Calculated properties

With r2SCAN, we obtain for Ti2PdCu (I4/mmm) an Im ε_inter at ħω = 3 eV of 13 and an Im ε_inter at ħω = 5 eV of 9.4. With r2SCAN, we obtain for HfMg4Sc5 (P4/mmm) an Im ε_inter at ħω = 3 eV of 9.3 and an Im ε_inter at ħω = 5 eV of 6.4. Calculations on Rh3Ir (I4/mmm) with r2SCAN yield an Im ε_inter at ħω = 3 eV of 16 and an Im ε_inter at ħω = 5 eV of 3.7. Calculations on YScAgAl (F-43m) with r2SCAN yield an Im ε_inter at ħω = 0.5 eV of 72, an Im ε_inter at ħω = 0.75 eV of 25, an Im ε_inter at ħω = 1 eV of 17, an Im ε_inter at ħω = 1.25 eV of 21, an Im ε_inter at ħω = 1.5 eV of 22 and an Im ε_inter at ħω = 2 eV of 14. With r²SCAN+rVV10, we obtain for Ba2SrTe2 (P4/mbm) an Im ε_inter at ħω = 3 eV of 2.5 and an Im ε_inter at ħω = 5 eV of 8.6. Calculations on BaIn4Sn2 (P42/mnm) with r2SCAN yield an Im ε_inter at ħω = 3 eV of 9.4 and an Im ε_inter at ħω = 5 eV of 3.5. Calculations on La3Pt4Ge2 (C2/m) with r2SCAN yield an Im ε_inter at ħω = 0.5 eV of 76, an Im ε_inter at ħω = 0.75 eV of 53, an Im ε_inter at ħω = 1 eV of 35, an Im ε_inter at ħω = 1.25 eV of 26, an Im ε_inter at ħω = 1.5 eV of 23 and an Im ε_inter at ħω = 2 eV of 13. Calculations on MoSiY (Pnma) with r2SCAN yield an Im ε_inter at ħω = 0.5 eV of 29, an Im ε_inter at ħω = 0.75 eV of 28, an Im ε_inter at ħω = 1 eV of 28, an Im ε_inter at ħω = 1.25 eV of 23, an Im ε_inter at ħω = 1.5 eV of 24 and an Im ε_inter at ħω = 2 eV of 22.